Calculated properties

substrate-free Hf$_{0.5}$Zr$_{0.5}$O$_2$ film 5 cation layers thick, cut parallel to the ($\bar{1}$11) plane of the monoclinic P21/c crystal, Hf planes alternating with Zr planes, HCl coverage: 1 per 44 Å² cell on each face by r2SCAN+rVV10 (remark: not checked against measurements; sensitive to the arrangement of H; the k-mesh can miss a band edge) => average ionization potential of the two surfaces 7.23 eV, mean electron affinity of the two faces 3.03 eV, calculated energy band gap (counting any surface states) 4.20 eV